DFT results

Crystal, Case, Method, Remark, Result
monoclinic Cu2SiSe3(010)/rhombohedral BaTiO3(11-20) heterojunction, -, r2SCAN+rVV10 with HSE06 band edges, -, valence offset (film less substrate) 3.14 eV; conduction offset (film less substrate) 0.89 eV
c-BN(001)–Nb4N5 interface, -, r2SCAN with HSE06 band edges, this method failed its lab check, electron barrier 2.85 eV; hole barrier 2.93 eV
TiGe2(010)/Ge(001) interface with interstitial H, 1.24×10¹⁴ cm⁻², DFT-HSE06, another sort of site lies lower; an idealized interface; the same calculation in r2SCAN failed its lab check, electron barrier 0.61 eV; hole barrier 0.14 eV
Ni/Al2O3 stack, -, DFT-r2SCAN, a learned potential made the glass; this method failed a lab check: effective work function on HfO₂, effective work function 4.542 eV
"GaAs/InxAl1−xAs (x = 0.3125) heterostructure, coherently strained to (001)-oriented GaAs", -, HSE06 + SOC, -, electron barrier from the first layer into the second 0.205 eV; hole barrier from the first layer into the second 0.245 eV; calculated first layer's gap 1.304 eV; calculated second layer's gap 1.754 eV
cubic ScF3(110) on hexagonal AgAlO2(10-10), -, r2SCAN+rVV10, -, work of separation 0.69 J/m²; shortest distance across 1.83 Å; interface dipole 2.43 eV
Ga_Si substitutional impurity at the WSi2(110)∥Si(001) interface, 1.12×10¹⁴ cm⁻², DFT-r2SCAN, an idealized interface; this method failed its lab check, segregation energy (from the interior of Si) -1.05 eV; segregation energy (from the interior of WSi2) -0.83 eV; partition energy (inside WSi2 less inside Si) -0.21 eV; shift of the electron barrier (doped less clean) -0.04 eV
P63/mmc Ta2AlC(0001) on Fm-3m MgO(100), -, r2SCAN+rVV10, -, shortest distance across 2.49 Å; interface dipole 2.59 eV
La0.9B0.1O1.5 on top of GaN, -, dielectric-dependent PBE0, a learned potential made the glass, calculated insulator gap 5.141 eV
orthorhombic BaTiO3(100)/monoclinic Ag2SiS3(001) heterojunction, -, r2SCAN+rVV10 with HSE06 band edges, -, valence offset (film less substrate) 0.29 eV; conduction offset (film less substrate) 1.30 eV
"P-4m2 InGaAs2(100) [zincblende (110)] on P-4m2 AlInP2(100) [zincblende (110)], fit 2", -, r2SCAN+rVV10 with HSE06 band edges, not checked against measurements, valence offset (film less substrate) 0.86 eV; conduction offset (film less substrate) -0.77 eV
"crystalline TaZrC2/Al2O3 stack, interfacial oxygen 4.5 nm⁻²", -, DFT-r2SCAN, a learned potential made the glass, work function of the parted electrode 4.687 eV
Ge(111)–α-FeSi2 interface, -, r2SCAN with HSE06 band edges, -, electron barrier 0.70 eV; hole barrier -0.05 eV
Pnma Ni2Si(101) on R-3m Bi2Se3(0001), -, r2SCAN+rVV10, -, shortest distance across 2.29 Å; interface dipole 0.06 eV
GaN(0001)–YSe interface, -, DFT-r2SCAN, -, interface energy 1.01 J/m²
c-BN(001)–ErSi interface, -, DFT-r2SCAN, -, interface energy 3.30 J/m²